First-principles data

According to r2SCAN+D3(BJ), Ga3PSb2 [P3m1] (at 3 GPa) has a calculated band gap Eg of 0.00 eV.